Calculated properties

When the CH3CH2I* → CH3CHI* + H* step on rhodium(111) carrying 2.5 preadsorbed N,N'-dimethylacetamidinate (Me-amd) ligands per nm² (1.57 nm² cell, Me-amd: N,N'-dimethylacetamidinate) is calculated with RPBE//rev-vdW-DF2 (remark: not checked against measurements), the energy of reaction with all species adsorbed separately is 1.51 eV.
When the HCl* → Cl* + H* step on Si-terminated IrSi(011) (axis convention b < a < c) carrying a preadsorbed phosphorus density of 10.2 per nm² (simulation cell of 1.57 nm² in the surface plane) is calculated with RPBE//rev-vdW-DF2 (remark: not checked against measurements; the surface itself rearranges; the layer rearranges into a higher form than its reference, and a lower one may exist; an adsorbed state may be short-lived), the energy of reaction with all species adsorbed separately is -0.04 eV.
When Mo(C6H6)2(NH3)* dissociation to Mo(C6H6)2* + NH3* on β-Mo2N(001) (Mo/N termination) is calculated with r2SCAN+rVV10//rev-vdW-DF2 (remark: this method puts whole depositions too far uphill; an adsorbate's ring lies on the surface, and has nearly left its metal; an adsorbed state has a lower form, perhaps behind a barrier; the program warned about an electronic state), the energy of reaction with all species adsorbed separately is 2.44 eV.
We ran optB88-vdW//rev-vdW-DF2 on the reaction OH* → H* + O* on Si/Ti-terminated C54-TiSi2(131) (axes a < b < c) (remark: not checked against measurements) and found that its energy of reaction with all species adsorbed separately is -0.64 eV.
We ran rev-vdW-DF2 on the elementary step C2H5* → CH3CH* + H* on D0₂₃-type ZrAl3(110) with Al termination (remark: not checked against measurements) and found that its energy of reaction with all species adsorbed separately is -0.12 eV.
When the ligand transfer F* + AlCl(CH3)2 → Cl* + AlF(CH3)2, which hands Cl to a top Ni atom (originally bonded to 5 F) on (110)-oriented NiF2 surface (lateral cell area of 1.20 nm²) is calculated with rev-vdW-DF2//r2SCAN+rVV10 (remark: not checked against measurements; the ligand ends on another atom), the reaction energy from the deepest bound state found to the separated products is 1.92 eV.
We ran optB88-vdW//rev-vdW-DF2 on the reaction Ru(C2H5)F4* → RuF4* + C2H5* on Al/Ru-terminated RuAl(110) (remark: this method puts whole depositions too far uphill) and found that its energy of reaction with all species adsorbed separately is -0.25 eV.
We ran RPBE//r2SCAN+rVV10 on the ligand transfer F* + Si(CH3)3(OCH3) → OCH3* + SiF(CH3)3, which hands OCH3 to a top Li atom (originally bonded to 5 F) on (100)-oriented LiF surface (lateral cell area of 1.18 nm²) (remark: not checked against measurements; a surface atom is also pulled from its site; the product has a lower form) and found that its reaction energy from the separated reactants to the separated products is 2.11 eV and its desorption energy of the volatile product is 0.03 eV.
We ran r2SCAN+rVV10 on the reaction La-O + HF → La-F + H-O of one molecule with one La-O bond in La2Hf2O7 glass (for one 2.39 Å bond chosen for a low-energy transition state, attacked La bonded to 8 O, leaving O bonded to 1 Hf and 2 La at 100° and 115° to that bond) (remark: this method missed its lab check on reaction energies; a learned potential made the glass; other bonds change too; the search is unsure in glasses with a metal; the molecule falls apart with no barrier; the attacked bond doesn't fully break; the energy may include a settling of the glass) and found that its net reaction energy E_rxn (reference: molecule in vacuum and empty glass matrix, negative values favorable) is -1.47 eV.
We ran optB88-vdW//rev-vdW-DF2 on the CH3CH* → CH3C* + H* step on the (101) face of Al/Cu-terminated θ-CuAl2 (remark: not checked against measurements) and found that its energy of reaction with all species adsorbed separately is 0.43 eV.
We ran r2SCAN+rVV10//rev-vdW-DF2 on the reaction Al(Me-amd)* → Al* + Me-amd* on Al-terminated Ni2Al3(10-11) (Me-amd: N,N'-dimethylacetamidinate) (remark: this method puts whole depositions too far uphill) and found that its energy of reaction with all species adsorbed separately is -0.49 eV.
We ran RPBE//rev-vdW-DF2 on decomposition of adsorbed CH3OH to adsorbed CH3 and adsorbed OH on Ir(111) with 7.8 preadsorbed Cl atoms per nm² (simulation cell of 1.03 nm² in the surface plane) (remark: not checked against measurements; the layer rearranges into a higher form than its reference, and a lower one may exist; the search may have missed a lower arrangement of the layer) and found that its energy of reaction with all species adsorbed separately is 0.81 eV.
We ran HSE06-D3(BJ)//r2SCAN+rVV10 on the reaction I* + H* → HI(g) (recombinative desorption) at neighbouring atoms of two dimers in one row (Si-I and Ge-H) on otherwise passivated Si(001)-(2×1):H surface (periodic cell with a 2.36 nm² cross section) (remark: not checked against measurements) and found that its energy of the separated products relative to the initial state is 3.10 eV.
We ran rev-vdW-DF2 on the reaction Al(N(CH3)2)(dmap)* → Al(N(CH3)2)* + dmap* on Al/Cu-terminated η2-CuAl(001) (axes b < c < a) (dmap: 1-dimethylamino-2-propoxide) (remark: this method puts whole depositions too far uphill) and found that its energy of reaction with all species adsorbed separately is 0.39 eV.
We ran r2SCAN+rVV10//rev-vdW-DF2 on the reaction Ni(CH3N(CH3)CH2CHN(CH3)CH3)* → Ni* + CH3N(CH3)CH2CHN(CH3)CH3* on Ni/Si-terminated NiSi(010) (axes b < a < c) (remark: this method puts whole depositions too far uphill) and found that its energy of reaction with all species adsorbed separately is -0.04 eV.
We ran r2SCAN+rVV10//rev-vdW-DF2 on SiF4* → SiF3* + F* on Cl-precovered, Si-terminated TaSi2(10-12) (3.9 Cl/nm²) (simulation cell of 1.53 nm² in the surface plane) (remark: not checked against measurements) and found that its energy of reaction with all species adsorbed separately is -0.48 eV.
When the etch step (*O)3SiF + CH3F(g) → (*O)2SiF2 + *OCH3 (CH3F breaking the Si-O back bond) on a-SiO2 surface at a coverage of 4.1 F nm⁻² (central Si with r(Si–F) = 1.56 Å and r(Si–O) = 1.61, 1.62, 1.64 Å before reaction, scissile bond 1.61 Å, A_cell = 1.45 nm²) is calculated with RPBE//r2SCAN+rVV10 (remark: not checked against measurements; one patch of a glass that a learned potential made; one site of one small amorphous model; other bonds change too; the surface is metastable, as it has a lower form), the ΔE (separated reactants → product) is 1.49 eV.
We ran optB88-vdW//rev-vdW-DF2 on the HCOOH* → HCO* + OH* step on p-cymene-precovered Ru(0001) (0.6 cymene nm⁻²) (1.59 nm² cell, cymene: p-cymene) (remark: not checked against measurements; an adsorbed state may be short-lived) and found that its energy of reaction with all species adsorbed separately is -0.46 eV.
When surface decomposition of CH3NCH2* to CH3NCH* + H* on the Al termination of NiAl(100) is calculated with r2SCAN+rVV10//rev-vdW-DF2 (remark: not checked against measurements), the energy of reaction with all species adsorbed separately is -0.28 eV.
When the etch step *Al + *OH + HI(g) → *Al-I + H2O(g) (HI turning OH into H2O) on hydroxylated (1-102) surface of α-Al2O3, with terminal and bridging OH at 4.1 and 4.1 nm⁻² respectively (periodic slab with a lateral area of 1.22 nm²) is calculated with r2SCAN+rVV10 (remark: not checked against measurements), the reaction energy from separated reactants to separated products is 0.04 eV, the ΔE_rxn (separated reactants → separated products, best site found) is -0.26 eV and the final-state energy relative to the separated reactants (products still adsorbed) is -1.49 eV.
We ran rev-vdW-DF2//r2SCAN+rVV10 on the ligand transfer F* + Ga(NMe2)3 → NMe2* + GaF(NMe2)2, which hands NMe2 to a top In atom (originally bonded to 3 O and 3 F) on fluorinated bixbyite In2O3(111), with 3.4 F per nm² (1.78 nm² cell) (remark: not checked against measurements; its electronic state is in doubt) and found that its E(adsorbed products) − E(separated reactants) is -0.82 eV.
We ran r2SCAN+rVV10//rev-vdW-DF2 on the elementary step HI* + O* -> OH* + I* on the Si-terminated HfSi(210) surface (axes b < c < a) (remark: not checked against measurements) and found that its energy of reaction with all species adsorbed separately is -0.61 eV.
When the reaction Ti-O + HBr → Ti-Br + H-O of one molecule with one Ti-O bond in amorphous TiO2 (lowest found in a search over such bonds) is calculated with r2SCAN+rVV10 (remark: this method missed its lab check on reaction energies; a learned potential made the glass; the search is unsure in glasses with a metal; the attacked bond doesn't fully break), the net reaction energy E_rxn (reference: molecule in vacuum and empty glass matrix, negative values favorable) is -0.52 eV.
We ran optB88-vdW//rev-vdW-DF2 on dissociation of adsorbed CHCHC into adsorbed CHC and CH on the (110) surface of tetragonal MoSi2, Mo/Si-terminated (remark: not checked against measurements) and found that its energy of reaction with all species adsorbed separately is 0.31 eV.